DFT results

Calculations on tetragonal Ti₂LaBaO₆ in P4/mmm with WC (remark: doubtful: it includes the strain energy of another functional's geometry) yield an E_form of -3.3 eV per atom.